[HSE06] magnesium germanium nitride (R3m, #160) (remark: without LO-TO splitting): highest zone-center phonon = 851 cm-1
[PBEsol] Cu₂Si (Fm-3m, #225) (remark: without LO-TO splitting): highest zone-center phonon = 338 cm-1